Simulation summary

[r2SCAN] orthorhombic CaCu4Ag [Cmmm, No. 65]: shear modulus of elasticity = 39 GPa, modulus of elasticity in tension = 104 GPa